Calculated properties

ordered Ba0.75Sr0.25O2 (Cmmm), element: O by an NMR calculation (GIPAW in r2SCAN-L) => maximum span of the ¹⁷O chemical shielding tensor 204 ppm